r²SCAN+rVV10 run on (La, Nb)-codoped t-HfO₂ (P42/nmc) with dopants on 3.12% and 3.12% of cation sites, respectively, stress-free, Hf₃₀LaNbO₆₄ SQS supercell, one configuration (remark: the tetragonal cell is distorted, and is tetragonal only on average) finished: average AIM (Bader) charge of La = 2.15 e, average AIM (Bader) charge of Hf = 2.73 e, average AIM (Bader) charge of Nb = 2.84 e, average AIM (Bader) charge of O = -1.36 e
r²SCAN+rVV10 run on tetragonal P42/nmc HfO₂ with La substituting 18.8% of the cation sites and charge-compensating vacancies on 4.69% of the O sites, stress-free, Hf₂₆La₆O₆₁ SQS supercell, one configuration (remark: the tetragonal cell is distorted, and is tetragonal only on average) finished: average AIM (Bader) charge of La = 2.15 e, average AIM (Bader) charge of Hf = 2.72 e, average AIM (Bader) charge of O = -1.37 e
r²SCAN+rVV10 run on tetragonal (P42/nmc) ZrO2 with La on 12.5% of the cation sites and compensating vacancies on 3.12% of the O sites, clamped to the polar phase's (111) plane at 0% biaxial strain, in its own lowest orientation, one quasi-random Zr28La4O62 cell (remark: the tetragonal cell is distorted, and is tetragonal only on average) finished: average AIM (Bader) charge of La = 2.15 e, average AIM (Bader) charge of Zr = 2.69 e, average AIM (Bader) charge of O = -1.35 e
r²SCAN+rVV10 run on polar orthorhombic (Pca21) Hf₀.₅Zr₀.₅O₂ with La on 6.25% of the cation sites and compensating vacancies on 1.56% of the O sites, epitaxial constraint: polar phase (111), biaxial strain -2%, orientation of lowest energy for this phase, 1 SQS, Hf₁₅Zr₁₅La₂O₆₃ finished: average AIM (Bader) charge of La = 2.13 e, average AIM (Bader) charge of Hf = 2.72 e, average AIM (Bader) charge of Zr = 2.68 e, average AIM (Bader) charge of O = -1.35 e
r²SCAN+rVV10 run on polar orthorhombic (Pca21) Hf₀.₅Zr₀.₅O₂ with La on 18.8% of the cation sites and compensating vacancies on 4.69% of the O sites, stress-free, Hf₁₃Zr₁₃La₆O₆₁ SQS supercell, one configuration (remark: the polar phase is strongly distorted) finished: average AIM (Bader) charge of La = 2.15 e, average AIM (Bader) charge of Hf = 2.72 e, average AIM (Bader) charge of Zr = 2.66 e, average AIM (Bader) charge of O = -1.36 e
r²SCAN+rVV10 run on Pca21-phase ZrO₂ doped with 12.5% La and 6.25% Si (cation-site basis) and containing 3.12% compensating O vacancies (O-site basis), stress-free, Zr₂₆La₄Si₂O₆₂ SQS supercell, one configuration (remark: the polar phase is strongly distorted) finished: average AIM (Bader) charge of La = 2.16 e, average AIM (Bader) charge of Zr = 2.68 e, average AIM (Bader) charge of Si = 3.29 e, average AIM (Bader) charge of O = -1.37 e
r²SCAN+rVV10 run on polar orthorhombic (Pca21) HfO₂ with La on 6.25% of the cation sites and compensating vacancies on 1.56% of the O sites, (001) film, +3% biaxial strain, one Hf₃₀La₂O₆₃ SQS finished: average AIM (Bader) charge of La = 2.15 e, average AIM (Bader) charge of Hf = 2.73 e, average AIM (Bader) charge of O = -1.37 e
r²SCAN+rVV10 run on antipolar orthorhombic (Pbca) ZrO2 with La on 6.25% of the cation sites, compensating vacancies on 1.56% of the O sites and uncompensated vacancies on 1.56% of the O sites, stress-free, one quasi-random Zr30La2O62 cell finished: average AIM (Bader) charge of La = 2.04 e, average AIM (Bader) charge of Zr = 2.65 e, average AIM (Bader) charge of O = -1.35 e
r²SCAN+rVV10 run on antipolar Pbca-Hf₀.₅Zr₀.₅O₂ with 12.5% of the host cations replaced by lanthanum and 12.5% by niobium, stress-free, Hf₁₂Zr₁₂La₄Nb₄O₆₄ SQS supercell, one configuration finished: average AIM (Bader) charge of La = 2.14 e, average AIM (Bader) charge of Hf = 2.73 e, average AIM (Bader) charge of Zr = 2.69 e, average AIM (Bader) charge of Nb = 2.86 e, average AIM (Bader) charge of O = -1.33 e
r²SCAN+rVV10 run on Pca21-phase HfO₂ doped with 6.25% La and 6.25% Al (cation-site basis) and containing 3.12% compensating O vacancies (O-site basis), stress-free, Hf₂₈La₂Al₂O₆₂ SQS supercell, one configuration (remark: the polar phase is strongly distorted) finished: average AIM (Bader) charge of La = 2.15 e, average AIM (Bader) charge of Hf = 2.72 e, average AIM (Bader) charge of Al = 2.59 e, average AIM (Bader) charge of O = -1.38 e
r²SCAN+rVV10 run on (La, Nb)-codoped t-ZrO₂ (P42/nmc) with dopants on 6.25% and 6.25% of cation sites, respectively, epitaxial constraint: polar phase (001), biaxial strain 0%, orientation of lowest energy for this phase, 1 SQS, Zr₂₈La₂Nb₂O₆₄ finished: average AIM (Bader) charge of La = 2.16 e, average AIM (Bader) charge of Zr = 2.69 e, average AIM (Bader) charge of Nb = 2.83 e, average AIM (Bader) charge of O = -1.33 e
r²SCAN+rVV10 run on polar orthorhombic (Pca21) HfO2 with La on 6.25% of the cation sites and Ta on 6.25% of the cation sites, (001) film at +2% biaxial strain, one quasi-random Hf28La2Ta2O64 cell finished: average AIM (Bader) charge of La = 2.16 e, average AIM (Bader) charge of Hf = 2.73 e, average AIM (Bader) charge of Ta = 3.03 e, average AIM (Bader) charge of O = -1.36 e